Simulation summary

Formula & Symmetry & Functional & V/N [Å3/atom] \\
\hline
TiRu$_2$RhAl$_2$ & #99 & PET-OMat-S (machine-learned potential) & 14 \\